First-principles data

| crystal | theory | remark | In-Cl bond length to the leaving ligand in the reactant [Å] | total Wiberg-Mayer bond index to the leaving ligand | relaxed bond stiffness (inverse compliance) of the bond being cleaved [N/m] | Bader charge of the leaving ligand in the reactant [e] | De (frozen fragment geometries) [kJ/mol] |
|---|---|---|---|---|---|---|---|
| the gas-phase reaction InCl(NMe2)2 → In(NMe2)2 + Cl | PBE0-D3(BJ) | a structure keeps a stray imaginary mode | 2.338 | 0.86 | 194 | -0.62 | 414 |